Calculated properties

HSEsol predicts that Cl5 Fr2 Mo1 O1(100) in #107 (thickness t = 3.6 Å) has an E$_{vac}$ − E$_{CBM}$ of 3.74 eV.